Within r2SCAN, Zr₃TiZn₄ [P4/mmm] is found to have a mean Bader basin volume (Zr) of 16.8 Å³, a mean Bader basin volume (Ti) of 12.5 Å³ and a mean Bader basin volume (Zn) of 19.4 Å³.

Within r²SCAN+rVV10, La3CSe2 [C2/c] is found to have a mean Bader basin volume (La) of 22.8 Å³, a mean Bader basin volume (C) of 23.4 Å³ and a mean Bader basin volume (Se) of 32.0 Å³.

SrCa3Rh [P-1] was studied in r2SCAN, where its mean Bader basin volume (Sr) equals 30.3 Å³, its mean Bader basin volume (Ca) equals 28.4 Å³ and its mean Bader basin volume (Rh) equals 64.6 Å³.

Within r2SCAN, RbSrInO₃ [Cmcm] is found to have a mean Bader basin volume (Rb) of 27.1 Å³, a mean Bader basin volume (Sr) of 17.8 Å³, a mean Bader basin volume (In) of 13.9 Å³ and a mean Bader basin volume (O) of 17.9 Å³.

AgBi2SbTe4 [P2/m] was studied in r²SCAN+rVV10, where its mean Bader basin volume (Ag) equals 22.0 Å³, its mean Bader basin volume (Bi) equals 28.7 Å³, its mean Bader basin volume (Sb) equals 27.4 Å³ and its mean Bader basin volume (Te) equals 34.2 Å³.

Zr4VZn3 [P4/mmm] was studied in r2SCAN, where its mean Bader basin volume (Zr) equals 17.2 Å³, its mean Bader basin volume (V) equals 20.0 Å³ and its mean Bader basin volume (Zn) equals 20.2 Å³.

BaW₂O₆ [C2/m] was studied in r²SCAN+U, where its mean Bader basin volume (Ba) equals 25.9 Å³, its mean Bader basin volume (W) equals 10.1 Å³ and its mean Bader basin volume (O) equals 15.7 Å³.

Zr₃Rh₂Ir [Cmmm] was studied in r2SCAN, where its mean Bader basin volume (Zr) equals 13.2 Å³, its mean Bader basin volume (Rh) equals 21.4 Å³ and its mean Bader basin volume (Ir) equals 23.9 Å³.